O<sub>11</sub>Sc<sub>2</sub>Si<sub>4</sub> (P-1), keeping the Al<sub>2</sub>Si<sub>4</sub>O<sub>11</sub> lattice / evGW0@r2SCAN / computed minimum direct band gap: 7.806 eV
AsBi<sub>2</sub>Ca<sub>4</sub>Cd<sub>2</sub>Sb (Cm) / HSE / computed minimum direct band gap: 0.792 eV
sinoite (disilicon dinitride oxide) / HSE / computed minimum direct band gap: 6.567 eV
half-Heusler YNiBi (F-43m), at 4 GPa / HSE (remark: doubtful: the run may have ended in a false, metastable or unconverged electronic or spin state) / computed minimum direct band gap: 1.489 eV
AsCs<sub>4</sub>Na<sub>2</sub>P (P-6m2) / r2SCANh / computed minimum direct band gap: 1.138 eV
LaSSbSr (R3m) / LDA (VWN) / computed minimum direct band gap: 0.574 eV
RbS<sub>2</sub>Y (R3m) / r²SCAN / computed minimum direct band gap: 3.516 eV
Mg<sub>2</sub>Nb<sub>2</sub>Se<sub>7</sub> (C2/m) / r2SCAN+rVV10 / computed minimum direct band gap: 0.476 eV